formula & symmetry & case & functional & remark & result & measured \\
\hline
LiCuMgSiS4 & Pc & - & r2SCANh & - & ΔH_f -1.13 eV per atom & - \\
Ti5N4 & I4/m & - & GGA-PBEsol & - & shear modulus μ 148 GPa; Young's modulus of elasticity 370 GPa & TiN0.8 (alloy, Fm-3m): Young's modulus 408 GPa (film, 298 K, approximate composition, 5 um magnetron-sputtered coating on steel, nanoindentation) \\
MgCu2AlSi3AsP8 & P-4 & neutral vacancy on the Cu sublattice, Cu-rich & r²SCAN & - & E_form 1.71 eV & - \\
Ti3Au2N2(0001) surface & R-3m & slab: large & r²SCAN & - & F adsorption energy (r2SCAN) -0.09 eV & - \\
BaAl2Si2O8 & P4222 & - & GGA-PBEsol & - & net magnetization 0.00 μB per atom & - \\
Ti30Si6Sb18O & P-62m & spin polarisation off & r²SCAN & - & mean atomic volume 17.5 A^3/atom & - \\
TiMnFe2Ni4Sb4 & P-42m & (101) surface & r²SCAN & - & E_surf 1.38 J/m² & - \\
Tl2WO4 & C2221 & - & r2SCAN+rVV10 & - & density 8.25 g/cm3; energy of cohesion 5.25 eV per atom & Tl2WO4 (hexagonal): density 7.854 g/cm³ \\
ordered V3Ge0.5Si0.5(201) surface & Pm-3 & - & r²SCAN & - & E_surf 2.42 J/m² & - \\
Ca3C18F2 & P-62m & - & a learned potential, on slabs that it relaxed and DFT didn't & - & area-weighted surface energy of the Wulff shape (MLIP-relaxed slabs, no DFT relaxation) 0.65 J/m²; area fraction of the dominant facet family in the Wulff shape (MLIP-relaxed slabs, no DFT relaxation) 39 %; flatness of the Wulff construction from slabs optimized with a machine-learned interatomic potential and not with DFT 5.05; equilibrium crystal shape (ECS) elongation from MLFF-relaxed slabs without DFT relaxation 1; ECS sphericity from MLFF-relaxed slabs without DFT relaxation 0.61 & - \\
Ni6GaSi & P4/mmm & - & r²SCAN & - & ΔH_f -0.36 eV per atom & - \\
Pt3Ga2Si4 & P-3m1 & - & r²SCAN & - & ΔH_f -0.54 eV per atom & - \\
Nd2Ni2In & Immm & (011) surface, no spin & r²SCAN & - & work function Φ 2.69 eV & - \\
CsCuTiSeS2 & P21 & - & r2SCAN+rVV10 & - & density 4.02 g/cm3; decomposition energy (negative if stable) 14 meV per atom; energy of cohesion 4.39 eV per atom & - \\
W2AlC & P63/mmc & - & r²SCAN & the magnetic order is undecided & net magnetization 0.15 μB per atom & - \\
Ca3WO6(001) surface & P21/c & - & HSE06, as a correction to r2SCAN & from the mean of two faces 0.9 eV apart; about 1.6 eV less on a face of like energy & E_vac − E_C (HSE06) 1.76 eV; HSE06 ionization potential 6.52 eV & - \\